r2SCAN+rVV10 predicts that a single Ni adatom on a WS2 monolayer has a nearest-neighbour distance to S at the saddle point for the most facile hop of 2.02 Å, a z_TS − z_top(clean) for the lowest-barrier hop of 1.07 Å, a Bader charge at the transition state of the lowest-barrier hop of 0.38 e and an abs(m_s) of the adatom from Hirshfeld partitioning, saddle point of the lowest-barrier hop of 0.00 μ_B.